Relaxed structures from a DFT study of an adatom of Cl on free-standing monolayer BiOCl

They can include metastable forms and reference structures, such as a clean host or a free molecule. Learned potentials proposed many of the starting structures, and made any amorphous part.

A slab (Bi50Cl51O50, charge +2, net moment 1 μB), relaxed in r2SCAN+rVV10:
151
Lattice="19.2536 0 0 0 19.2536 0 0 0 21" pbc="T T F"
Cl 0 3.824 6.809
Cl 3.85 3.836 6.793
Cl 7.709 3.84 6.801
Cl 11.569 3.833 6.798
Cl 15.415 3.822 6.812
Cl 0.002 7.696 6.8
Cl 3.853 7.697 6.8
Cl 7.707 7.695 6.798
Cl 11.562 7.693 6.801
Cl 15.413 7.694 6.8
Cl 7.706 11.55 6.8
Cl 0 11.57 6.812
Cl 3.844 11.559 6.794
Cl 11.566 11.553 6.793
Cl 15.417 11.567 6.809
Cl -0.002 15.404 6.824
Cl 3.832 15.403 6.812
Cl 7.707 15.401 6.8
Cl 11.578 15.403 6.809
Cl 15.415 15.401 6.822
Cl 0.001 19.242 6.822
Cl 3.835 19.239 6.809
Cl 7.709 19.243 6.8
Cl 11.581 19.241 6.812
Cl 15.414 19.242 6.824
Bi 1.955 13.448 8.149
Bi 1.953 1.942 8.151
Bi 5.79 1.923 8.16
Bi 9.628 1.922 8.162
Bi 13.465 1.937 8.157
Bi 17.334 1.915 8.169
Bi 1.935 5.777 8.159
Bi 5.785 5.773 8.159
Bi 9.631 5.772 8.161
Bi 13.481 5.775 8.161
Bi 17.334 5.77 8.162
Bi 1.934 9.614 8.16
Bi 5.785 9.618 8.16
Bi 9.63 9.618 8.159
Bi 13.48 9.613 8.16
Bi 17.333 9.62 8.162
Bi 5.789 13.469 8.16
Bi 9.625 13.468 8.159
Bi 13.46 13.45 8.15
Bi 17.329 13.476 8.167
Bi 1.927 17.328 8.167
Bi 5.783 17.323 8.162
Bi 9.633 17.322 8.162
Bi 13.488 17.322 8.17
Bi 17.335 17.321 8.208
O 1.93 0.005 9.439
O 13.49 0.001 9.446
O 0.017 1.918 9.439
O 3.856 1.923 9.43
O 7.708 1.919 9.433
O 11.561 1.92 9.435
O 15.402 1.913 9.446
O 1.936 3.845 9.43
O 5.782 3.843 9.431
O 9.635 3.843 9.434
O 13.482 3.842 9.435
O 17.334 3.84 9.437
O 0.004 5.773 9.432
O 3.856 5.77 9.431
O 7.708 5.773 9.433
O 11.56 5.768 9.434
O 15.412 5.771 9.434
O 1.931 7.696 9.432
O 5.785 7.696 9.432
O 9.63 7.695 9.433
O 13.484 7.695 9.433
O 17.334 7.695 9.431
O 0.003 9.618 9.433
O 3.855 9.623 9.432
O 7.707 9.618 9.432
O 11.559 9.62 9.431
O 15.412 9.618 9.432
O 1.932 11.548 9.431
O 5.78 11.548 9.432
O 9.632 11.547 9.431
O 13.48 11.546 9.43
O 17.335 11.551 9.435
O 0.015 13.479 9.443
O 3.854 13.471 9.431
O 7.707 13.472 9.432
O 11.558 13.467 9.43
O 15.398 13.473 9.439
O 1.924 15.388 9.443
O 5.785 15.4 9.433
O 9.63 15.399 9.432
O 13.484 15.386 9.439
O 3.852 17.321 9.435
O 7.708 17.322 9.431
O 11.562 17.322 9.437
O 5.785 19.244 9.432
O 9.631 19.244 9.434
O 17.334 15.413 9.476
O 15.424 17.321 9.476
O 19.243 17.323 9.476
O 17.336 19.233 9.476
Bi 15.356 0.048 10.683
Bi 0.068 0.057 10.681
Bi 3.861 3.849 10.693
Bi 7.707 3.846 10.704
Bi 11.554 3.849 10.696
Bi 0.003 3.864 10.709
Bi 15.413 3.863 10.711
Bi 0.008 7.694 10.699
Bi 3.858 7.695 10.704
Bi 7.707 7.695 10.696
Bi 11.557 7.696 10.704
Bi 15.407 7.695 10.699
Bi 0 11.523 10.711
Bi 3.861 11.541 10.692
Bi 7.708 11.545 10.704
Bi 11.554 11.542 10.693
Bi 15.412 11.527 10.709
Bi 0.074 15.329 10.669
Bi 15.346 15.335 10.681
Bi 3.88 15.402 10.711
Bi 7.709 15.395 10.699
Bi 11.539 15.4 10.709
Bi 3.875 19.245 10.709
Bi 7.707 19.25 10.699
Bi 11.54 19.244 10.711
Cl 1.925 1.912 12.076
Cl 5.78 1.915 12.066
Cl 9.636 1.914 12.068
Cl 13.499 1.904 12.084
Cl 17.346 1.935 12.084
Cl 1.929 5.769 12.066
Cl 5.782 5.77 12.063
Cl 9.634 5.769 12.064
Cl 13.489 5.767 12.068
Cl 17.336 5.766 12.071
Cl 1.925 9.625 12.066
Cl 5.78 9.623 12.063
Cl 9.632 9.621 12.063
Cl 13.488 9.622 12.066
Cl 17.335 9.625 12.07
Cl 1.91 13.493 12.075
Cl 5.778 13.478 12.066
Cl 9.634 13.474 12.066
Cl 13.491 13.478 12.075
Cl 17.33 13.456 12.084
Cl 1.947 17.326 12.084
Cl 5.778 17.321 12.07
Cl 9.637 17.32 12.071
Cl 13.468 17.311 12.084
Cl 17.38 17.274 12.822
Cl 16.368 18.295 14.207

A slab (Bi50Cl51O50, charge +1), relaxed in r2SCAN+rVV10:
151
Lattice="19.2536 0 0 0 19.2536 0 0 0 21" pbc="T T F"
Cl 3.833 0.005 7.296
Cl 7.701 0.003 7.29
Cl 11.572 0.008 7.296
Cl 15.405 0 7.314
Cl 0.004 3.85 7.314
Cl 3.832 3.845 7.297
Cl 7.701 3.848 7.29
Cl 11.573 3.846 7.296
Cl 15.408 3.851 7.315
Cl 3.844 7.699 7.288
Cl 7.702 7.699 7.291
Cl 11.561 7.697 7.288
Cl 15.412 7.687 7.303
Cl 19.247 7.688 7.303
Cl 3.846 11.552 7.292
Cl 7.702 11.552 7.291
Cl 11.558 11.551 7.292
Cl 15.412 11.552 7.3
Cl 19.246 11.553 7.3
Cl 3.844 15.406 7.288
Cl 7.702 15.405 7.29
Cl 11.56 15.406 7.287
Cl 15.408 15.413 7.302
Cl 19.246 15.416 7.303
Cl -0.001 19.25 7.315
Bi 1.944 5.797 8.65
Bi 1.947 17.307 8.649
Bi 13.459 17.306 8.649
Bi 1.925 1.926 8.665
Bi 5.779 1.925 8.662
Bi 9.625 1.925 8.662
Bi 13.477 1.925 8.665
Bi 17.327 1.926 8.7
Bi 5.781 5.779 8.664
Bi 9.621 5.78 8.664
Bi 13.457 5.798 8.651
Bi 17.326 5.772 8.677
Bi 1.93 9.633 8.668
Bi 5.779 9.63 8.666
Bi 9.624 9.63 8.665
Bi 13.474 9.634 8.668
Bi 17.329 9.627 8.672
Bi 1.93 13.47 8.668
Bi 5.78 13.474 8.665
Bi 9.624 13.474 8.665
Bi 13.474 13.471 8.667
Bi 17.329 13.478 8.671
Bi 5.783 17.324 8.663
Bi 9.622 17.325 8.664
Bi 17.331 17.334 8.676
O 5.778 0.001 9.932
O 9.626 0.001 9.932
O 3.847 1.925 9.934
O 7.702 1.926 9.93
O 11.556 1.926 9.934
O 5.777 3.85 9.933
O 9.626 3.85 9.932
O 1.927 3.86 9.934
O 13.476 3.86 9.935
O 0.011 5.779 9.943
O 3.854 5.778 9.932
O 7.702 5.775 9.932
O 11.55 5.778 9.932
O 15.394 5.778 9.943
O 1.926 7.706 9.937
O 5.778 7.702 9.932
O 9.626 7.702 9.932
O 13.478 7.705 9.937
O 17.328 7.693 9.95
O 0 9.626 9.942
O 3.852 9.628 9.934
O 7.702 9.627 9.934
O 11.552 9.627 9.934
O 15.404 9.626 9.942
O 1.924 11.552 9.938
O 5.777 11.552 9.934
O 9.627 11.552 9.934
O 13.479 11.552 9.938
O 17.329 11.553 9.939
O 0.001 13.479 9.942
O 3.852 13.476 9.934
O 7.702 13.477 9.934
O 11.551 13.476 9.934
O 15.403 13.479 9.941
O 1.927 15.399 9.936
O 5.778 15.402 9.932
O 9.626 15.403 9.932
O 13.477 15.398 9.935
O 17.328 15.412 9.949
O 0.01 17.325 9.941
O 3.855 17.326 9.932
O 7.702 17.329 9.932
O 11.55 17.327 9.931
O 15.392 17.325 9.941
O 1.928 19.244 9.933
O 13.476 19.245 9.933
O 17.328 0.006 9.98
O 15.415 1.925 9.974
O 19.244 1.924 9.975
O 17.33 3.843 9.981
Bi 3.873 -0.001 11.203
Bi 7.703 0 11.199
Bi 11.534 -0.001 11.203
Bi 3.872 3.849 11.203
Bi 0.066 3.905 11.172
Bi 7.702 3.851 11.199
Bi 11.532 3.851 11.204
Bi 15.338 3.905 11.174
Bi 0.01 7.723 11.207
Bi 3.858 7.703 11.201
Bi 7.701 7.705 11.201
Bi 11.545 7.706 11.2
Bi 15.395 7.725 11.207
Bi 0 11.551 11.21
Bi 3.856 11.552 11.203
Bi 7.702 11.552 11.204
Bi 11.549 11.553 11.203
Bi 15.404 11.552 11.209
Bi 0.011 15.379 11.206
Bi 3.86 15.399 11.2
Bi 7.703 15.4 11.201
Bi 11.546 15.4 11.2
Bi 15.395 15.38 11.205
Bi 0.068 19.2 11.172
Bi 15.338 19.199 11.171
Cl 1.919 1.925 12.597
Cl 5.771 1.926 12.578
Cl 9.63 1.926 12.578
Cl 13.483 1.925 12.596
Cl 1.923 5.77 12.587
Cl 5.775 5.77 12.577
Cl 9.629 5.769 12.577
Cl 13.483 5.765 12.587
Cl 1.919 9.625 12.582
Cl 5.776 9.625 12.577
Cl 9.629 9.623 12.577
Cl 13.483 9.622 12.582
Cl 17.327 9.629 12.586
Cl 1.92 13.483 12.581
Cl 5.776 13.48 12.577
Cl 9.628 13.48 12.577
Cl 13.482 13.481 12.581
Cl 17.328 13.478 12.586
Cl 1.922 17.337 12.586
Cl 5.773 17.335 12.577
Cl 9.629 17.335 12.576
Cl 13.476 17.337 12.586
Cl 17.33 5.772 12.663
Cl 17.325 17.334 12.665
Cl 17.324 0.893 13.698
Cl 17.325 2.942 13.713

A slab (Bi50Cl51O50, charge +1), relaxed in r2SCAN+rVV10:
151
Lattice="19.2536 0 0 0 19.2536 0 0 0 21" pbc="T T F"
Cl 3.85 0.003 6.806
Cl 7.719 0.007 6.811
Cl 11.551 0.004 6.82
Cl 15.401 0.002 6.82
Cl 19.235 0.004 6.814
Cl 3.851 3.847 6.805
Cl 7.72 3.847 6.813
Cl 19.238 3.845 6.811
Cl 11.553 3.851 6.822
Cl 15.403 3.852 6.819
Cl 3.852 7.699 6.806
Cl 7.708 7.695 6.801
Cl 11.557 7.682 6.814
Cl 15.396 7.683 6.811
Cl 19.249 7.698 6.8
Cl 3.85 11.553 6.806
Cl 7.704 11.55 6.806
Cl 11.555 11.551 6.805
Cl 15.4 11.553 6.806
Cl 19.25 11.554 6.807
Cl 3.849 15.406 6.807
Cl 7.705 15.407 6.799
Cl 11.558 15.418 6.811
Cl 15.395 15.421 6.814
Cl 19.246 15.41 6.803
Bi 1.927 1.926 8.177
Bi 5.774 1.926 8.178
Bi 9.631 1.919 8.18
Bi 13.476 1.925 8.197
Bi 17.322 1.927 8.181
Bi 1.932 5.78 8.178
Bi 5.771 5.778 8.18
Bi 9.603 5.799 8.162
Bi 13.482 5.771 8.18
Bi 17.352 5.799 8.162
Bi 1.928 9.631 8.18
Bi 5.773 9.63 8.181
Bi 9.624 9.632 8.18
Bi 13.477 9.629 8.179
Bi 17.331 9.633 8.18
Bi 1.927 13.476 8.182
Bi 5.772 13.475 8.18
Bi 9.623 13.471 8.178
Bi 13.477 13.476 8.177
Bi 17.33 13.474 8.181
Bi 1.929 17.326 8.181
Bi 5.769 17.326 8.18
Bi 9.604 17.304 8.162
Bi 13.477 17.332 8.182
Bi 17.347 17.31 8.167
O 1.926 0.002 9.449
O 5.775 0.002 9.448
O 3.85 1.925 9.446
O 7.707 1.927 9.449
O 19.248 1.925 9.449
O 1.927 3.85 9.447
O 5.774 3.849 9.449
O 0.003 5.778 9.444
O 3.851 5.776 9.448
O 7.7 5.775 9.446
O 1.926 7.702 9.447
O 5.777 7.701 9.448
O 9.629 7.702 9.446
O 13.477 7.695 9.45
O 17.329 7.704 9.445
O 0 9.628 9.448
O 3.851 9.627 9.449
O 7.702 9.626 9.448
O 11.554 9.628 9.45
O 15.401 9.628 9.448
O 1.925 11.553 9.45
O 5.775 11.552 9.449
O 9.627 11.552 9.448
O 13.477 11.552 9.447
O 17.327 11.553 9.449
O 3.85 13.478 9.45
O 7.701 13.476 9.447
O 11.553 13.476 9.447
O 15.4 13.477 9.45
O 5.775 15.403 9.448
O 9.625 15.4 9.444
O 13.477 15.408 9.448
O 17.326 15.404 9.449
O -0.001 17.33 9.449
O 3.85 17.329 9.449
O 7.699 17.327 9.445
O 13.475 0.012 9.479
O 11.563 1.926 9.48
O 15.392 1.927 9.478
O 13.477 3.839 9.481
O 9.635 3.86 9.455
O 17.326 3.861 9.45
O 11.544 5.767 9.455
O 15.413 5.773 9.451
O -0.001 13.479 9.45
O 1.924 15.404 9.45
O 11.541 17.331 9.45
O 15.409 17.336 9.456
O 9.63 19.244 9.45
O 17.32 19.247 9.457
Bi 0.018 0.004 10.72
Bi 3.85 0 10.715
Bi 7.683 0 10.72
Bi 7.681 3.847 10.722
Bi 0.019 3.851 10.718
Bi 3.85 3.851 10.715
Bi 11.493 3.909 10.673
Bi 15.461 3.909 10.683
Bi 0.004 7.706 10.712
Bi 3.851 7.705 10.716
Bi 7.698 7.704 10.712
Bi 11.555 7.722 10.722
Bi 15.403 7.72 10.72
Bi 0.002 11.552 10.717
Bi 3.851 11.552 10.719
Bi 7.698 11.552 10.716
Bi 11.551 11.552 10.714
Bi 15.402 11.552 10.715
Bi 0.003 15.4 10.715
Bi 3.851 15.4 10.717
Bi 7.697 15.399 10.712
Bi 11.552 15.382 10.718
Bi 15.401 15.384 10.72
Bi 11.495 19.193 10.684
Bi 15.453 19.204 10.684
Cl 1.921 1.927 12.096
Cl 5.783 1.927 12.095
Cl 9.615 1.924 12.109
Cl 17.343 1.935 12.105
Cl 1.922 5.771 12.093
Cl 5.78 5.769 12.093
Cl 9.645 5.758 12.096
Cl 13.482 5.785 12.109
Cl 17.318 5.767 12.097
Cl 1.922 9.625 12.092
Cl 5.779 9.624 12.092
Cl 9.634 9.622 12.093
Cl 13.476 9.62 12.096
Cl 17.321 9.624 12.093
Cl 1.922 13.482 12.093
Cl 5.778 13.48 12.092
Cl 9.632 13.481 12.093
Cl 13.475 13.485 12.096
Cl 17.32 13.483 12.095
Cl 1.921 17.335 12.095
Cl 5.78 17.335 12.093
Cl 9.637 17.34 12.096
Cl 13.464 17.317 12.103
Cl 17.307 17.348 12.105
Cl 13.419 1.983 12.935
Cl 14.508 0.888 14.201

A slab (Bi50Cl51O50, charge +1), relaxed in r2SCAN+rVV10:
151
Lattice="19.2536 0 0 0 19.2536 0 0 0 21" pbc="T T F"
Cl 0 3.827 6.835
Cl 3.852 3.839 6.822
Cl 7.709 3.841 6.829
Cl 11.566 3.837 6.827
Cl 15.414 3.825 6.838
Cl 0.002 7.696 6.827
Cl 3.853 7.697 6.828
Cl 7.707 7.696 6.828
Cl 11.561 7.694 6.829
Cl 15.411 7.694 6.829
Cl 0.001 11.567 6.837
Cl 3.848 11.556 6.822
Cl 7.706 11.55 6.828
Cl 11.564 11.552 6.822
Cl 15.416 11.564 6.835
Cl 0.004 15.397 6.846
Cl 3.835 15.403 6.837
Cl 7.706 15.401 6.827
Cl 11.576 15.404 6.835
Cl 15.41 15.395 6.844
Cl 0.007 19.246 6.844
Cl 3.838 19.24 6.834
Cl 7.709 19.245 6.829
Cl 11.578 19.242 6.838
Cl 15.41 19.247 6.846
Bi 1.952 1.943 8.184
Bi 5.787 1.922 8.202
Bi 9.629 1.921 8.204
Bi 13.465 1.937 8.191
Bi 17.334 1.913 8.207
Bi 1.935 5.776 8.2
Bi 5.785 5.773 8.202
Bi 9.631 5.771 8.204
Bi 13.481 5.773 8.204
Bi 17.334 5.772 8.2
Bi 1.932 9.616 8.202
Bi 5.784 9.618 8.202
Bi 9.629 9.616 8.202
Bi 13.48 9.614 8.202
Bi 17.333 9.62 8.2
Bi 1.954 13.448 8.183
Bi 13.459 13.45 8.185
Bi 5.786 13.47 8.202
Bi 9.626 13.467 8.2
Bi 17.327 13.48 8.203
Bi 1.924 17.328 8.203
Bi 5.783 17.322 8.2
Bi 9.63 17.321 8.2
Bi 13.489 17.321 8.207
Bi 17.333 17.323 8.226
O 1.927 0.004 9.474
O 13.491 0.001 9.482
O 0.016 1.917 9.474
O 3.858 1.92 9.468
O 7.707 1.918 9.471
O 11.558 1.917 9.473
O 15.402 1.911 9.482
O 1.932 3.848 9.466
O 5.783 3.845 9.469
O 9.634 3.844 9.472
O 13.485 3.845 9.473
O 17.334 3.84 9.472
O 0.004 5.772 9.469
O 3.857 5.771 9.469
O 7.707 5.77 9.471
O 11.559 5.768 9.472
O 15.411 5.77 9.472
O 1.93 7.696 9.469
O 5.782 7.696 9.47
O 9.632 7.695 9.471
O 13.484 7.695 9.471
O 17.334 7.695 9.468
O 0.004 9.62 9.471
O 3.855 9.622 9.469
O 7.706 9.621 9.47
O 11.558 9.62 9.469
O 15.41 9.62 9.47
O 1.929 11.546 9.468
O 5.78 11.547 9.469
O 9.631 11.546 9.469
O 13.483 11.544 9.468
O 17.335 11.552 9.472
O 0.014 13.48 9.478
O 3.856 13.474 9.468
O 7.706 13.472 9.469
O 11.555 13.47 9.466
O 15.398 13.475 9.474
O 1.922 15.388 9.478
O 5.783 15.399 9.471
O 9.631 15.398 9.469
O 13.486 15.386 9.475
O 17.334 15.408 9.506
O 3.85 17.321 9.472
O 7.707 17.322 9.468
O 11.562 17.322 9.472
O 15.42 17.32 9.506
O 19.248 17.322 9.506
O 5.782 19.246 9.47
O 9.632 19.245 9.472
O 17.336 19.236 9.506
Bi 15.357 0.045 10.71
Bi 0.063 0.053 10.709
Bi 3.86 3.849 10.733
Bi 7.707 3.847 10.739
Bi 11.555 3.847 10.736
Bi 0.005 3.865 10.741
Bi 15.412 3.864 10.744
Bi 0.006 7.695 10.736
Bi 3.859 7.696 10.738
Bi 7.707 7.695 10.74
Bi 11.556 7.695 10.739
Bi 15.409 7.696 10.737
Bi 0.001 11.526 10.744
Bi 3.858 11.543 10.733
Bi 7.706 11.543 10.738
Bi 11.553 11.541 10.733
Bi 15.408 11.529 10.741
Bi 0.066 15.337 10.695
Bi 15.349 15.34 10.71
Bi 3.877 15.401 10.744
Bi 7.707 15.396 10.736
Bi 11.537 15.396 10.741
Bi 3.873 19.248 10.741
Bi 7.706 19.247 10.737
Bi 11.538 19.243 10.744
Cl 1.922 1.908 12.12
Cl 5.779 1.913 12.114
Cl 9.636 1.913 12.116
Cl 13.505 1.898 12.13
Cl 17.346 1.933 12.129
Cl 1.927 5.768 12.114
Cl 5.78 5.769 12.112
Cl 9.635 5.768 12.113
Cl 13.49 5.767 12.116
Cl 17.335 5.763 12.118
Cl 1.924 9.625 12.114
Cl 5.779 9.625 12.111
Cl 9.634 9.624 12.112
Cl 13.489 9.624 12.114
Cl 17.336 9.627 12.117
Cl 1.909 13.494 12.119
Cl 5.777 13.479 12.114
Cl 9.635 13.477 12.114
Cl 13.495 13.482 12.12
Cl 17.332 13.459 12.132
Cl 1.941 17.324 12.132
Cl 5.775 17.321 12.117
Cl 9.64 17.321 12.118
Cl 13.47 17.31 12.129
Cl 17.422 17.233 12.926
Cl 16.324 18.334 14.178

A slab (Bi50Cl51O50, net moment 1 μB), relaxed in r2SCAN+rVV10:
151
Lattice="19.2536 0 0 0 19.2536 0 0 0 21" pbc="T T F"
Cl 3.841 0 6.937
Cl 7.701 0.001 6.92
Cl 11.559 -0.002 6.925
Cl 0 3.838 6.937
Cl 3.846 3.845 6.929
Cl 11.551 3.85 6.914
Cl 15.407 3.844 6.928
Cl 7.698 3.85 6.92
Cl 0.001 7.701 6.92
Cl 3.848 7.698 6.921
Cl 7.699 7.7 6.915
Cl 11.552 7.702 6.914
Cl 15.405 7.704 6.915
Cl 3.848 11.551 6.915
Cl 7.703 11.55 6.914
Cl 11.555 11.555 6.913
Cl 15.406 11.561 6.924
Cl 19.251 11.561 6.925
Cl 3.847 15.405 6.929
Cl 7.705 15.402 6.915
Cl 11.561 15.405 6.924
Cl 15.405 15.408 6.941
Cl 19.251 15.411 6.944
Cl 15.409 19.251 6.943
Cl 19.251 19.248 6.952
Bi 1.925 1.923 8.335
Bi 5.772 1.925 8.313
Bi 9.624 1.926 8.306
Bi 13.472 1.933 8.305
Bi 17.335 1.915 8.339
Bi 1.924 5.771 8.313
Bi 5.774 5.775 8.307
Bi 9.624 5.777 8.302
Bi 13.475 5.777 8.302
Bi 17.326 5.774 8.306
Bi 1.926 9.624 8.306
Bi 5.777 9.625 8.303
Bi 9.626 9.626 8.3
Bi 13.477 9.627 8.303
Bi 17.329 9.627 8.305
Bi 1.932 13.473 8.307
Bi 5.777 13.477 8.302
Bi 9.627 13.476 8.302
Bi 13.472 13.473 8.303
Bi 17.332 13.487 8.32
Bi 1.915 17.334 8.341
Bi 5.774 17.327 8.306
Bi 9.627 17.329 8.305
Bi 13.488 17.33 8.318
Bi 17.337 17.337 8.355
O 1.927 0.002 9.61
O 5.78 -0.001 9.575
O 9.626 0 9.571
O 13.477 0.006 9.582
O 17.324 -0.001 9.622
O 0.003 1.924 9.61
O 3.854 1.926 9.587
O 7.702 1.926 9.574
O 11.549 1.926 9.572
O 15.393 1.928 9.583
O 1.927 3.853 9.587
O 5.776 3.852 9.577
O 9.625 3.852 9.569
O 13.47 3.854 9.568
O 17.328 3.858 9.58
O -0.001 5.778 9.576
O 3.852 5.775 9.577
O 7.701 5.777 9.57
O 11.55 5.779 9.567
O 15.401 5.782 9.566
O 1.926 7.701 9.574
O 5.776 7.702 9.571
O 9.626 7.702 9.567
O 13.476 7.703 9.567
O 17.328 7.702 9.57
O -0.001 9.626 9.573
O 3.851 9.626 9.569
O 7.702 9.625 9.566
O 11.552 9.627 9.566
O 15.403 9.627 9.569
O 1.924 11.55 9.573
O 5.779 11.549 9.568
O 9.628 11.55 9.566
O 13.477 11.55 9.57
O 17.329 11.553 9.575
O 0.005 13.48 9.584
O 3.855 13.47 9.568
O 7.704 13.474 9.567
O 11.551 13.476 9.57
O 15.398 13.477 9.581
O 1.929 15.393 9.585
O 5.784 15.399 9.566
O 9.627 15.402 9.569
O 13.477 15.397 9.58
O 17.327 15.403 9.609
O 0 17.324 9.622
O 3.861 17.327 9.58
O 7.703 17.328 9.571
O 11.552 17.328 9.576
O 15.4 17.328 9.607
Bi 7.704 -0.001 10.838
Bi 11.545 -0.001 10.842
Bi 15.378 0.023 10.85
Bi 3.853 3.854 10.847
Bi 7.702 3.852 10.839
Bi 11.549 3.853 10.834
Bi 15.4 3.858 10.846
Bi -0.001 7.701 10.838
Bi 3.851 7.702 10.839
Bi 7.702 7.702 10.835
Bi 11.551 7.702 10.834
Bi 15.401 7.7 10.833
Bi 0 11.542 10.843
Bi 11.551 11.55 10.833
Bi 15.404 11.544 10.841
Bi 3.854 11.551 10.835
Bi 7.702 11.551 10.834
Bi 3.859 15.401 10.846
Bi 7.702 15.401 10.833
Bi 11.544 15.404 10.841
Bi 15.378 15.377 10.843
Bi 0.022 0.02 10.912
Bi 19.245 3.861 10.854
Bi 0.023 15.378 10.853
Bi 3.864 19.247 10.854
Cl 1.919 1.919 12.243
Cl 5.786 1.929 12.231
Cl 9.627 1.926 12.225
Cl 13.47 1.933 12.231
Cl 17.294 1.99 12.204
Cl 1.929 5.785 12.232
Cl 5.779 5.779 12.226
Cl 9.627 5.779 12.222
Cl 13.473 5.783 12.223
Cl 17.323 5.784 12.228
Cl 1.925 9.626 12.226
Cl 5.779 9.626 12.222
Cl 9.628 9.626 12.221
Cl 13.477 9.626 12.222
Cl 17.326 9.627 12.225
Cl 1.936 13.473 12.232
Cl 5.784 13.469 12.223
Cl 9.627 13.475 12.222
Cl 13.476 13.475 12.23
Cl 17.323 13.459 12.235
Cl 1.994 17.291 12.201
Cl 5.786 17.321 12.228
Cl 9.628 17.326 12.225
Cl 13.455 17.326 12.233
Cl 17.28 17.285 12.322
Cl 18.685 18.671 14.087

A slab (Bi50Cl51O50, net moment 1 μB), relaxed in r2SCAN+rVV10:
151
Lattice="19.2536 0 0 0 19.2536 0 0 0 21" pbc="T T F"
Cl 0.003 3.821 7.41
Cl 3.859 3.819 7.403
Cl 7.702 3.819 7.408
Cl 11.545 3.82 7.403
Cl 15.401 3.821 7.41
Cl 0.016 7.702 7.366
Cl 3.872 7.701 7.381
Cl 7.701 7.7 7.388
Cl 11.531 7.7 7.381
Cl 15.388 7.701 7.366
Cl 0.004 11.581 7.409
Cl 3.859 11.583 7.403
Cl 7.702 11.583 7.408
Cl 11.544 11.582 7.403
Cl 15.399 11.58 7.41
Cl 7.702 15.424 7.439
Cl 7.702 19.234 7.439
Cl 3.821 15.438 7.456
Cl 11.582 15.437 7.456
Cl 15.422 15.426 7.499
Cl 19.233 15.426 7.499
Cl 3.82 19.22 7.456
Cl 11.583 19.22 7.456
Cl 15.424 19.23 7.5
Cl 19.232 19.23 7.499
Bi 1.928 1.928 8.822
Bi 5.776 1.918 8.815
Bi 9.627 1.918 8.815
Bi 13.475 1.928 8.822
Bi 17.329 1.92 8.847
Bi 1.94 5.775 8.766
Bi 5.783 5.772 8.779
Bi 9.62 5.772 8.779
Bi 13.463 5.776 8.765
Bi 17.328 5.778 8.752
Bi 1.94 9.627 8.765
Bi 5.783 9.63 8.779
Bi 9.62 9.63 8.779
Bi 13.464 9.627 8.765
Bi 17.328 9.624 8.752
Bi 1.928 13.474 8.821
Bi 5.776 13.484 8.815
Bi 9.628 13.484 8.815
Bi 13.476 13.475 8.821
Bi 17.329 13.482 8.845
Bi 5.771 17.327 8.835
Bi 9.633 17.328 8.836
Bi 1.911 17.328 8.888
Bi 13.493 17.328 8.888
Bi 17.329 17.328 8.94
O 1.947 3.866 10.049
O 13.457 3.866 10.049
O 17.329 3.887 10.05
O 0.009 5.794 10.011
O 3.864 5.777 10.039
O 7.702 5.77 10.049
O 11.539 5.777 10.04
O 15.395 5.794 10.01
O 1.947 7.701 10.025
O 5.787 7.701 10.034
O 9.616 7.701 10.034
O 13.457 7.701 10.025
O 17.329 7.702 10.017
O 0.009 9.609 10.011
O 3.864 9.625 10.039
O 7.702 9.632 10.049
O 11.539 9.625 10.039
O 15.395 9.608 10.011
O 1.946 11.537 10.049
O 13.457 11.537 10.049
O 17.329 11.516 10.05
O 1.924 0.011 10.124
O 13.48 0.011 10.124
O 3.853 1.921 10.087
O 7.702 1.916 10.077
O 11.55 1.921 10.087
O 0.008 1.954 10.1
O 15.395 1.954 10.1
O 5.78 3.846 10.057
O 9.624 3.846 10.057
O 5.78 11.556 10.057
O 9.623 11.556 10.057
O 0.008 13.448 10.098
O 15.396 13.448 10.098
O 3.853 13.481 10.086
O 7.702 13.486 10.076
O 11.551 13.481 10.086
O 1.925 15.391 10.123
O 5.772 15.405 10.1
O 9.632 15.405 10.1
O 13.479 15.391 10.123
O 3.845 17.328 10.118
O 7.702 17.328 10.097
O 11.559 17.328 10.118
O 5.772 19.251 10.1
O 9.632 19.251 10.1
O 17.329 0.029 10.186
O 17.329 15.373 10.184
O 15.442 17.328 10.236
O 19.215 17.328 10.235
Bi -0.001 3.897 11.324
Bi 3.853 3.866 11.324
Bi 7.702 3.855 11.328
Bi 11.55 3.866 11.324
Bi 15.404 3.897 11.324
Bi 0.002 7.701 11.282
Bi 3.855 7.702 11.304
Bi 7.702 7.701 11.311
Bi 11.548 7.702 11.304
Bi 15.401 7.702 11.282
Bi -0.001 11.506 11.323
Bi 3.853 11.537 11.324
Bi 7.702 11.548 11.328
Bi 11.551 11.537 11.324
Bi 15.405 11.506 11.323
Bi 3.861 0.009 11.371
Bi 7.702 0.001 11.36
Bi 11.543 0.009 11.371
Bi 0.03 0.063 11.415
Bi 15.373 0.063 11.415
Bi 0.03 15.339 11.414
Bi 15.375 15.339 11.415
Bi 3.861 15.392 11.371
Bi 7.702 15.401 11.36
Bi 11.544 15.393 11.371
Cl 5.781 1.938 12.732
Cl 9.622 1.938 12.732
Cl 1.931 1.976 12.75
Cl 13.472 1.976 12.75
Cl 17.329 2.218 12.734
Cl 1.942 5.805 12.699
Cl 5.785 5.783 12.704
Cl 9.619 5.783 12.704
Cl 13.462 5.804 12.699
Cl 17.329 5.83 12.685
Cl 1.942 9.599 12.699
Cl 5.785 9.619 12.704
Cl 9.618 9.618 12.704
Cl 13.461 9.599 12.699
Cl 17.328 9.575 12.685
Cl 17.328 13.194 12.733
Cl 1.933 13.426 12.75
Cl 13.469 13.425 12.75
Cl 5.781 13.465 12.732
Cl 9.621 13.464 12.732
Cl 1.908 17.328 12.775
Cl 5.78 17.329 12.752
Cl 9.623 17.329 12.752
Cl 13.494 17.328 12.775
Cl 17.33 16.075 13.612
Cl 17.326 18.609 13.634
